r²SCAN molecular dynamics predicts that the recoil ejection of Si from the surface of oxygen-modified β-Si₃N₄(10-10) (formerly bare, 2 N substituted by 3 O, 0.8 per nm²) (0 K, 1.32 nm² cell, one trajectory: Si kicked outward along the normal with 22.26 eV, 3 Si-N and 1 Si-O bonds to the surface, 2.20 Å below the topmost atom) has a restoring force on Si at 39.12 fs of 3.55 eV/Å, a restoring force on Si at 49.34 fs of 2.34 eV/Å, a restoring force on Si at 59.2 fs of 1.73 eV/Å, a restoring force on Si at 74.84 fs of 0.76 eV/Å, a restoring force on Si at 89.36 fs of 0.53 eV/Å and a restoring force on Si at 107.17 fs of 0.36 eV/Å.